Calculated properties

TiNbWRu (space group Pmmm) / GGA-PBEsol / density of states within about 0.4 eV of the Fermi level: 0.601 states/eV per atom